Simulation summary

Compound; Symmetry; Theory; Result
hexagonal Li₆BeO₄; P6₃mc; DFT-HSE06; calculated least direct gap 6.79 eV
tetragonal Pb₂FeOsO₆; I4mm; DFT-HSE06; "calculated least direct gap 2.45 eV; density 9.65 g/cm³; energy above competing phases 30 meV/atom"